Calculated properties

transition-state theory on HSE06-D3(BJ)//r2SCAN+rVV10 predicts that the ligand transfer F* + AlCl2(CH3) → Cl* + AlFCl(CH3), which hands Cl to a top Zr atom (originally bonded to 6 F) on β-ZrF₄(1̄11) surface (1.80 nm² supercell) (remark: r2SCAN+rVV10 missed its lab check on barriers; a higher saddle may lie on the way; the products lie above the transition state) has a common logarithm of the elementary-step rate constant in s⁻¹ at 150 °C, referenced to the adsorbed state of 5.6, a common logarithm of the elementary-step rate constant in s⁻¹ at 250 °C, referenced to the adsorbed state of 7.0 and a common logarithm of the elementary-step rate constant in s⁻¹ at 350 °C, referenced to the adsorbed state of 8.0.